When YPt3P in Pm is calculated with r²SCAN+SOC, the density of states within about 0.4 eV of the Fermi energy is 0.454 states/eV per atom.
When a neutral Ga-site vacancy (VGa) (site 3 of 3) in monoclinic Al3 As2 Ga3 P4 in Cm (36 atoms per supercell) is calculated with PBEsol+SOC (remark: doubtful), the net spin magnetisation per cell is 1.058 μ_B.
When tetragonal Au1 Cu1 O4 Rb10 Te2 in I4/mmm is calculated with PBEsol, the V/N is 32.6 Å³ per atom.
We ran r2SCAN on hexagonal Ga1 Hf6 Sb2 in P-62m and found that its V/N is 21.1 Å³ per atom.
We ran HSE06 on Cd incorporated on the Nb sublattice (CdNb) (5-fold site) in tetragonal Ba2 Nb5 O9 in P4/mmm (site fraction 1/10) and found that its substitution energy E_sub is 3.15 eV.
We ran r2SCAN on the (010) surface of Pb4SnS2Se3 in Cm (8.5 Å film) and found that its E_vac − E_CBM is 3.27 eV.
When monoclinic In1 Pt2 Sr2(1 0 0) surface in C2/c (5.0 Å thick film) is calculated with HSE06, the calculated band gap is 0.00 eV.
When neutral H in an interstitial position (H(i)) in orthorhombic Fe1 O4 Sn1 Zn1 in Imma (28 atoms per supercell) is calculated with optPBE-vdW, the density of states within about 0.4 eV of the Fermi energy is 0.296 states/eV per atom, the spin polarization near EF is -88.25 %, the net spin magnetisation per cell is 15.59 μ_B and the largest atomic spin magnetic moment is 3.537 μ_B.
When tetragonal Ba6 Ca1 Mg1 in I4/mmm is calculated with MACE-MPA-0 (machine-learned potential) (remark: without LO-TO splitting), the highest Γ-point phonon frequency is 128 cm⁻¹.
When monoclinic Sc1 Te3 Y1(0 1 0) surface in P21/m (8.4 Å thick film) is calculated with r²SCAN+rVV10+SOC (remark: doubtful: it includes the strain energy of another functional's geometry), the surface energy σ is 0.67 J m⁻².
We ran HSE06 on P incorporated on the O sublattice (PO) in tetragonal Li2O (lithium oxide) in P42/mnm (site fraction 1/8) and found that its substitution energy E_sub is 6.11 eV.
When CuAgB2F10 in P4 is calculated with HSE06 (remark: doubtful: the k-mesh, or the interpolation on it, may be too coarse), the net magnetic moment μ is 0.06 μ_B/atom.